| formula | symmetry | case | functional | remark | result |
|---|---|---|---|---|---|
| cubic TlFeCo2 | Fm-3m, cubic | - | LDA | - | mean Fermi velocity ⟨v_F⟩ 4.419 10⁵ m/s; maximum site-projected spin moment 2.776 Bohr magnetons |
| cubic Ga2NiMn | Fm-3m, cubic | - | rSCAN | - | mean Fermi velocity ⟨v_F⟩ 4.450 10⁵ m/s |
| cubic HoAs | Fm-3m, cubic | +3% (110) biaxial strain, out-of-plane dimension fixed | PBE | not the ground state | mean Fermi velocity ⟨v_F⟩ 0.307 10⁵ m/s; maximum site-projected spin moment 3.715 Bohr magnetons |
| cubic MgLa3 | Pm-3m, cubic | - | PBEsol | - | mean Fermi velocity ⟨v_F⟩ 3.728 10⁵ m/s; Hill-averaged shear modulus G_H 20.39 GPa; E_Hill 50.86 GPa; elastic constant C11 54.05 GPa; elastic constant C12 23.30 GPa; elastic constant C44 24.63 GPa |